Calculated properties

Cd5S3SeTe (R3m) (at 2 GPa) was studied in GGA-PBEsol, where its atomic volume equals 21 A^3/atom.